Task: estimate the PBEsol result for K3NaN4Br2 (Cm) (on the lattice of K3NaN4Cl2).
Answer: theoretical band gap 0.00 eV

Task: estimate the HSE06 result for ordered Mg0.25Hg0.125Zn0.625Te (#156).
Answer: theoretical band gap 1.49 eV

Q: What does HSE06 give for CsPdBr3 (C2/m)?
A: The theoretical band gap is 2.59 eV.

Q: What does HSE06 give for Sr2BaIn (P4mm) (on the lattice of Sr2BaAl)?
A: The theoretical band gap is 0.00 eV.